Computed values

| Formula | Space group | System | Functional | Remark | Total magnetic moment per atom [μB per atom] |
|---|---|---|---|---|---|
| CoPt6In | P4/mmm | -1% biaxial strain in the (001) plane | DFT-PBEsol | not the ground state | 0.4 |